{"compound": "Ti3Ta6MoW2", "space_group": "Immm", "method": "DFT-r2SCAN", "average distance from W to its 8 nearest neighbors [Å]": 2.768}